DFT results

H2* + F* -> HF* + H* step on the Mo(111) slab by harmonic transition-state theory on rev-vdW-DF2 (remark: this method missed its lab check on barriers; only an estimate, as no saddle converged) -> lg(k_f/s⁻¹) at 200 °C, site-normalised, unit coverages 6.0, lg(k_f/s⁻¹) at 300 °C, site-normalised, unit coverages 7.3, lg(k_f/s⁻¹) at 400 °C, site-normalised, unit coverages 8.1, log10(k_rev/s⁻¹) at 300 °C, per site at unit coverages 12.7
RbC8 (space group Fddd), r2SCAN structure, axes a < b < c by LAK -> specific Sharvin conductance, (001) plane 0.0811 ×10¹⁵ S/m², specific Sharvin conductance, (100) plane 0.415 ×10¹⁵ S/m², specific Sharvin conductance, (010) plane 0.395 ×10¹⁵ S/m², specific Sharvin conductance, (110) plane 0.396 ×10¹⁵ S/m², specific Sharvin conductance, (101) plane 0.406 ×10¹⁵ S/m², specific Sharvin conductance, (011) plane 0.372 ×10¹⁵ S/m²
a-InZnO (In:Zn = 1:1), O atom (bonded to 1 In and 3 Zn; 2.84 Å from the defect) at an O vacancy holding one H (charge -1; as H on metal; the missing O was bonded to 1 In and 3 Zn; nearest metals Zn at 1.8 Å, Zn at 2.1 Å, In at 2.2 Å, Zn at 2.4 Å and Zn at 3.3 Å) by r2SCAN (remark: not checked against measurements; a learned potential made the glass; it may ionize in a larger cell; metals trap two of the electrons, and in HSE06 such forms are almost never as stable as charge +1; without the cell's charged background, about 0.2 eV higher per unit of positive charge; with the core hole its sign may differ) -> O 1s BE shift (initial state only) vs. mean O BE of the defect-free film -0.18 eV, defect-induced initial-state shift in the O 1s binding energy of the same atom -0.03 eV
bare Cu(111), reaction Hf(NMe2)4 → C8H23HfN4* + H* (by C-H scission; Hf(NMe2)4 = tetrakis(dimethylamido)hafnium) at a full inhibitor layer of CF3COOH (bound by CF3COOH → C2O2F3* + ½ H2; 6.1 per nm²), less one molecule per cell,, 1.48 nm² cell by rev-vdW-DF2//r²SCAN+rVV10 (remark: not checked against measurements) -> ΔE‡ relative to the separated reactants -0.27 eV, activation barrier from the adsorbed state 0.53 eV, ΔE, separated reactants → adsorbed products -1.26 eV
P21/c monoclinic phase of Hf0.5Zr0.5O2 with Y dopants at 12.5% of cation sites and charge-neutralizing O vacancies at 3.12% of sites, clamped to the polar phase's (001) plane at +2% biaxial strain, in its own lowest orientation, one quasi-random Hf14Zr14Y4O62 cell by r²SCAN+rVV10 (remark: not checked against measurements) -> shortest edge length of the pseudo-cubic unit cell 5.168 Å, pseudocubic lattice parameter b_pc, with a_pc ≤ b_pc ≤ c_pc 5.181 Å, longest pseudocubic lattice constant 5.360 Å
gas-phase dissociation LaCp⁻ → La + Cp⁻ by ωB97M-V//ωB97X-D3(BJ) (remark: not checked against measurements; an atom's spin-orbit lowering may be too small) -> dissociation energy at 0 K 2.86 eV
θ-TaN (space group P-6m2), Zn on Ta's site next to a vacancy of Ta, in the lowest form on its migration path by r2SCAN (remark: not checked against measurements) -> relaxation volume -4.3 Å3, local moment of the impurity atom 0.1 Bohr magnetons, defect-induced change in total magnetic moment 0.8 Bohr magnetons
amorphous SiO2 with 4.1 OH/nm², reaction O-SiH(NMe2)2* + H2O → O-SiH(NMe2)(OH)* + HNMe2 (co-reactant's ligand exchange; following O-H* + SiH(NMe2)3 → O-SiH(NMe2)2* + HNMe2; the grafted Si is bonded to one O of the surface), 1.45 nm² cell by r²SCAN+rVV10 (remark: this method missed its lab check on barriers; a higher saddle may lie on the way; one patch of a glass that a learned potential made; the by-product is still bonded) -> reverse barrier height with respect to the products in their adsorbed state 0.41 eV
Ti_Ni substitutional defect at the (110) twin boundary of MnP-type NiSi, 2.94 solute atoms per nm² by r²SCAN + Landauer transport (remark: this method missed its lab check on pure metals' clean boundaries; may not be converged) -> solute contribution to the specific grain boundary resistance 0.9 fΩ m², specific resistance 2.08 fΩ m², average electron reflection coefficient 55.7 %, Landauer G/A 0.2682 ×10¹⁵ S/m²
bare C54-TiSi2(001), I atom (bonded to Ti of the surface; one of 2 alike) of reacted SiH2I2 (split into SiH2 (on Si and Ti) and 2 × I (on Ti)), coverage 0.64 per nm² by r²SCAN+rVV10 (remark: the thin slab distorts; the surface is metastable, as it has a lower form; other products may be lower) -> I–Ti(surf) bond length 2.65 Å, vertical distance above the highest heavy atom of the adsorbate-free surface 2.7 Å
polar o-ZrO2 with 3.12% of the cations replaced by Ca and 1.56% of the O sites left vacant as compensation, (111) film at -3% biaxial strain, one quasi-random Zr31CaO63 cell, lowest unconstrained path found for polarization reversal in 32 formula units by LDA (remark: not checked against measurements; the path passes a structure below both polar states) -> switching barrier E_b 19.5 meV per formula unit
a 4-layer stack of WSe2 in AbA CaC AcA CbC stacking, sites lettered from the bottom, anions in capitals by optB86b-vdW (remark: not checked against measurements) -> interlayer spacing between layers 1 and 2 from the bottom (nearest atomic planes) 3.200 Å, interlayer spacing between layers 2 and 3 from the bottom (nearest atomic planes) 3.190 Å, interlayer spacing between layers 3 and 4 from the bottom (nearest atomic planes) 3.200 Å
an isolated pair of neutral Ti and Ru atoms, lowest electronic state found, relative to the separate atoms by scalar-relativistic ωB97M-V (remark: not checked against measurements) -> interatomic potential energy U(r) at r = 0.6 Å 931.6 eV, interatomic potential energy U(r) at r = 0.7 Å 525.2 eV, interatomic potential energy U(r) at r = 0.8 Å 293.5 eV, interatomic potential energy U(r) at r = 0.9 Å 167.5 eV, interatomic potential energy U(r) at r = 1 Å 96.90 eV, interatomic potential energy U(r) at r = 1.1 Å 55.46 eV
hydrogenated amorphous silicon carbide (SiC:H) with 42% H (modelled as Si40C44H60), reaction Si-C + HF → Si-F + H-C of one molecule with one Si-C bond, at one 1.95 Å bond picked as typical, with the attacked Si bonded to 1 H and 3 C, and the leaving C to 4 Si at angles of 108°, 109° and 110° to the bond, with the molecule beside it, before it reacts by r²SCAN+rVV10 (remark: the glass is a bond-switching model) -> Bader charge on Si at the site of attack 2.72 e, AIM charge on the departing carbon atom -2.62 e, q_Bader(F of the molecule) -0.77 e, AIM charge on the hydrogen atom being transferred 0.69 e
gas-phase reaction [ZnHI]2 → 2 ZnHI by a collision-limit estimate on ωB97M(2)//PBE0-D3(BJ) (remark: not checked against measurements) -> log10 of an upper bound on the high-pressure rate constant in s⁻¹ at 200 °C 9.7, log10 of an upper bound on the high-pressure rate constant in s⁻¹ at 300 °C 10.9, log10 of an upper bound on the high-pressure rate constant in s⁻¹ at 400 °C 11.7
amorphous TiO2 with 4.1 OH/nm², reaction Ru(tmm)(CO)3 → Ru(tmm)(CO)2* + CO (Ru(tmm)(CO)3 = tricarbonyl(trimethylenemethane)ruthenium) at a full inhibitor layer of butylphosphonic acid (bound by BuPO3H2 + OH* → PC4H10O3* + H2O; 3.4 per nm²), 1.46 nm² cell, gas at 10 Pa by transition-state theory on ωB97M-V//r²SCAN+rVV10 (remark: not checked against measurements; one patch of a glass that a learned potential made; with estimated vibrations) -> log10 of the rate constant from the adsorbed state in s⁻¹ at 250 °C -9.3
cassiterite (SnO2), N(O)–Vac(O) center, charge +2, spin 1/2, about C2v symmetry, nucleus: O with 3 Sn at 2.02 to 2.09 Å, 4.05 Å from the atom with the most spin, mean of 2 alike by DD-PBE0 on HSE06 geometries -> ¹⁷O Fermi contact term -0.55 MHz, uniaxial hyperfine constant b of the oxygen-17 nucleus (A∥ = a + 2b) 0.16 MHz, ¹⁷O NQCC 7.12 MHz, local spin population from Voronoi analysis 0.001 electrons
AlPtLa (space group Pnma, No. 62), r2SCAN structure, axes b < a < c by HSE06 + Boltzmann transport with a constant relaxation time (remark: the same calculation in r2SCAN missed its lab check on Hall coefficients for a constant mean free path; the mean Hall coefficient's sign depends on the scattering that is assumed) -> normal Hall coefficient at 295 K (low field along a, negative for n-type conduction) 11.5 ×10⁻¹⁰ m³/C, 295 K ordinary Hall coeff. (low field, B along b, − for electrons, + for holes) -13.1 ×10⁻¹⁰ m³/C, weak-field ordinary Hall constant at 295 K for a c-axis field (positive if hole-like) 8.06 ×10⁻¹⁰ m³/C, ordinary Hall effect (OHE) coefficient averaged over orientations at 295 K (weak field, negative for electrons) 2.15 ×10⁻¹⁰ m³/C
gas-phase dissociative electron attachment e⁻ + SeH(iPr) → Se(iPr)⁻ + H by r²SCAN-D4//ωB97X-D3(BJ) (remark: not checked against measurements) -> minimum energy thermochemically required for the reaction at 0 K 1.35 eV
α-Al2O3, point defect P(O) by DD-RSH-CAM -> nearest-neighbour P–O distance, charge state +3 1.64 Å, phosphorus displacement from the lattice site in the +3 charge state 1.35 Å, nearest-neighbour P–O distance, charge state +1 1.79 Å, phosphorus displacement from the lattice site in the +1 charge state 0.40 Å, nearest-neighbour P–Al distance, charge state 0 2.11 Å, phosphorus displacement from the lattice site in the 0 charge state 0.19 Å
a-InGaZnO4, Ga atom (bonded to 4 O at 1.77 to 1.89 Å), defect-free, quenched sample 8 by LAK on r²SCAN geometries (remark: such values missed their lab check; a learned potential made the glass) -> ⁷¹Ga QCC (C_Q) -27.7 MHz
rutile-type TiO2, (001) film strained 25% of the way to the lattice of IrO2, space group P42/mnm, the ideal rutile cell's axes a ≤ b by LDA (remark: the same calculation in r2SCAN+rVV10 missed its lab check; r2SCAN+rVV10 missed a lab check of how strain shifts anatase's soft mode; undoped rutile TiO2 comes out much too soft) -> soft-mode frequency along the a axis 139 cm-1, soft-mode frequency (E ∥ b) 139 cm-1, frequency of the c-polarised soft phonon 135 cm-1, soft-mode share of the a-axis lattice permittivity 0.97, proportion of the ionic dielectric response along b arising from the soft phonon 0.97, ratio of the soft-mode dielectric strength to the ionic permittivity along c 1
Ba-doped anatase TiO2 with 1 Ba substituting for Ti and 1 oxygen vacancy per 8 formula units, lowest arrangement found, stress-free, space group Cm, the ideal anatase cell's axes a ≤ b by r²SCAN+rVV10 (remark: not checked against measurements; the anatase cell is probably only metastable; the anatase cell is partly reconstructed; functionals give different space groups) -> lattice constant a 3.653 Å, length of lattice vector b 3.883 Å, c-axis lattice constant 10.610 Å, cell volume per formula unit 37.28 Å3, maximum absolute deviation of the lattice angles α, β, γ from 90° 7.7 deg
MoSi2, step along [1-11] on the (110) surface, C11b structure, unreconstructed, one layer high, from the vicinal (4 3 -1) surface with terraces 13.7 Å wide, lowest-energy edge termination in PBEsol at midway chemical potentials, whose least coordinated atom is Si with 5 neighbours, stoichiometric by LDA on rescaled PBEsol geometries (remark: such dipoles came out smaller than the few measured ones) -> step dipole moment per repeat unit (positive when it reduces the work function) -0.128 D